CaBe₂(BO₃)₂ (P1̄), oxygen vacancy (V_O) by the study of a defect in DD-RSH-CAM (on r2SCAN's structures) -> EC − ED (DD-RSH-CAM) 4.28 eV, defect acceptor ionization energy EA − EV from DD-RSH-CAM 8.27 eV, DD-RSH-CAM energy separation between the deepest defect level and the nearer of the VBM and CBM 4.28 eV